Simulation summary

4H-SiC (space group P63mc), Zr on C's site, 4H polytype, quasi-cubic (k) C site, charge +1, 1 unpaired electron, Zr relaxed off the site by PBEsol (remark: from a small supercell, whose images affect the defect strongly) -> closest Zr···C contact distance among C atoms adjacent to Zr or to its site before relaxation 2.32 Å, Zr–C bond-stretching force constant (closest C atom among the neighbours of Zr and of its original site) 8.8 eV/Å², closest Zr···Si contact distance among Si atoms adjacent to Zr or to its site before relaxation 2.35 Å, Zr–Si bond-stretching force constant (closest Si atom among the neighbours of Zr and of its original site) 13.7 eV/Å², zirconium–silicon separation (2nd–3rd closest Si atoms neighbouring Zr or its initial position) 2.37 Å, spring constant for stretching between zirconium and each of the 2nd through 3rd closest silicon atoms adjacent to it or to its initial position 15.0 eV/Å²
carbon (space group Fd-3m), Zr$_\text{C}$, neutral by PBEsol (remark: from a small supercell, whose images affect the defect strongly) -> Zr–C distance to the 3 nearest C neighbors 1.88 Å, radial force constant k$_r$ between Zr and each of its 3 nearest C neighbours 34.6 eV/Å², distance between Zr and its 4th closest C neighbour 2.12 Å, Zr–C stretching force constant for the 4th nearest C atom 16.3 eV/Å²